Simulation summary

Compound; Case; Method; Remark; O 1s binding energy shift referenced to the average in defect-free monoclinic ZrO2(010) at 3–5.5 Å from the metal [eV]
monoclinic ZrO2(010) between TiN(001) electrodes with 5.5 more O per nm²; "O atom (bonded to 1 H at 1.02 Å, 1 Ti at 2.02 Å and 1 Zr at 2.06 Å; bonded to the added H; 2.0 Å into the monoclinic ZrO2(010) from the electrode's outer plane) at H on O's site (2.0 Å into the monoclinic ZrO2(010) from the electrode's outer plane) in a stack"; LAK ΔSCF on r2SCAN geometries; "atoms' shifts narrowly missed their lab check; one small model of the interface; includes a wider rearrangement of the stack; atoms move off their sites; the shift's zero is unsure by a few tenths of an eV"; 0.55